Simulation summary

amorphous SiO₂ with a monoclinic HfO₂(001) overlayer, Hf atom (bonded to 6 O at 1.90 to 2.42 Å; 2.1 Å from the defect's centre; 1.5 Å into the monoclinic HfO2 from the interface) at an O vacancy (charge 0; 3.4 Å into the monoclinic HfO2 from the interface) in a stack / HSE06 ΔSCF (remark: atoms' shifts narrowly missed their lab check; one small model of the interface; the frozen core made Hf's shifts 21% too large in test molecules) / core-level Hf 4f binding-energy shift (relative to the same atom without the defect): -0.87 eV
amorphous HfO₂ film on a monolayer of MoS₂, Hf atom (bonded to 6 O at 1.95 to 2.69 Å; 2.5 Å from the defect's centre; 2.5 Å into the amorphous HfO2 from the interface) at an O vacancy (charge +2; 1.1 Å into the amorphous HfO2 from the interface) in a stack / PBEsol ΔSCF on HSE06+D3(BJ) geometries (remark: atoms' shifts narrowly missed their lab check; one small model of the interface; the defect has rebonded away from its first site; the frozen core made Hf's shifts 21% too large in test molecules) / core-level Hf 4f binding-energy shift (relative to the mean line inside the amorphous HfO2 without the defect): 0.00 eV / initial-state part of the Hf 4f shift (relative to the mean line inside the amorphous HfO2 without the defect): 0.03 eV / final-state (screening) part of the Hf 4f shift (relative to the mean line inside the amorphous HfO2 without the defect): -0.03 eV
a-HfO₂/a-Al₂O₃ stack, Hf atom (bonded to 5 O at 1.89 to 2.37 Å; 1.7 Å from the defect's centre; 0.5 Å into the amorphous HfO2 from the interface) at an O vacancy (charge 0; 0.5 Å into the amorphous HfO2 from the interface) in a stack / HSE06 ΔSCF (remark: atoms' shifts narrowly missed their lab check; one small model of the interface; the frozen core made Hf's shifts 21% too large in test molecules) / core-level Hf 4f binding-energy shift (relative to the same atom without the defect): -1.05 eV
HfO₂/nitrided SiO₂/Si(001), Hf atom (bonded to 5 O at 1.94 to 2.29 Å and 1 N at 2.19 Å; 1.7 Å into the amorphous HfO2 from the SiO2/HfO2 interface nearest the channel's upper face) in a stack / PBEsol ΔSCF on HSE06 geometries (remark: atoms' shifts narrowly missed their lab check; one small model of the interface; a final state kept from drawing electrons into an empty level; the frozen core made Hf's shifts 21% too large in test molecules) / core-level Hf 4f binding-energy shift (relative to the mean line inside the amorphous HfO2): -0.07 eV / initial-state part of the Hf 4f shift (relative to the mean line inside the amorphous HfO2): -0.14 eV / final-state (screening) part of the Hf 4f shift (relative to the mean line inside the amorphous HfO2): 0.07 eV
amorphous HfO2 on monolayer WSe2, Hf atom (bonded to 5 O at 1.96 to 2.16 Å; 2.2 Å from the defect's centre; 2.1 Å into the amorphous HfO2 from the interface) at an O vacancy (charge +2; 4.2 Å into the amorphous HfO2 from the interface) in a stack / r²SCAN ΔSCF on HSE06+D3(BJ) geometries (remark: atoms' shifts narrowly missed their lab check; one small model of the interface; atoms move off their sites; the frozen core made Hf's shifts 21% too large in test molecules) / core-level Hf 4f binding-energy shift (relative to the same atom without the defect): 0.61 eV
(100)-oriented orthorhombic Hf₀.₅Zr₀.₅O₂ on amorphous SiO₂, Hf atom (bonded to 6 O at 1.98 to 2.41 Å and 2 F at 2.09 to 2.35 Å; bonded to the added F; 1.4 Å into the orthorhombic Hf0.5Zr0.5O2 from the interface) at an O vacancy with added 2 F (charge +2; 0.3 Å into the orthorhombic Hf0.5Zr0.5O2 from the interface) in a stack / r²SCAN ΔSCF on HSE06 geometries (remark: atoms' shifts narrowly missed their lab check; one small model of the interface; the alloy is an ordered stand-in; the defect has rebonded away from its first site; the frozen core made Hf's shifts 21% too large in test molecules) / core-level Hf 4f binding-energy shift (relative to the mean line inside the orthorhombic Hf0.5Zr0.5O2 without the defect): 1.32 eV
monoclinic ZrO2 (space group P21/c), Hf on Zr's site next to N on O's site, charge -1, on the O site with 4 Zr at 2.15 to 2.27 Å, atom: Hf with 6 O at 2.07 to 2.27 Å and 1 N at 2.18 Å, part of the defect / HSE06 ΔSCF on r²SCAN geometries (remark: such values missed their lab check, which had only other elements; the frozen core may make Hf's shifts 10 to 20% too large) / core-level Hf 4f binding-energy shift (relative to Hf on Zr's site at charge 0): -0.47 eV
sandwich of m-phase HfO₂(010) between molybdenum (110) slabs (oxygen content raised by 5.6 atoms per nm²), Hf atom (bonded to 6 O at 2.04 to 2.23 Å; 2.1 Å from the defect's centre; 3.2 Å into the monoclinic HfO2(010) from the electrode's outer plane) at an O vacancy (4.4 Å into the monoclinic HfO2(010) from the electrode's outer plane) in a stack / PBEsol ΔSCF on r²SCAN geometries (remark: atoms' shifts narrowly missed their lab check; one small model of the interface; the shift's zero is unsure by a few tenths of an eV; the frozen core made Hf's shifts 21% too large in test molecules) / core-level Hf 4f binding-energy shift (relative to the mean line 3 to 5.5 Å from the metal in the monoclinic HfO2(010) without the defect): -0.91 eV / initial-state part of the Hf 4f shift (relative to the mean line 3 to 5.5 Å from the metal in the monoclinic HfO2(010) without the defect): -0.70 eV / final-state (screening) part of the Hf 4f shift (relative to the mean line 3 to 5.5 Å from the metal in the monoclinic HfO2(010) without the defect): -0.21 eV